First-principles data

HISS run on fluorine substituting for oxygen in amorphous gallium zinc oxide with Ga:Zn = 1:2, Fermi energy set to the CBM, with respect to ½F₂ and ½O₂ (remark: a learned potential made the glass; not checked against measurements) finished: standard deviation of the formation energy over sites, charge state +1 = 0.38 eV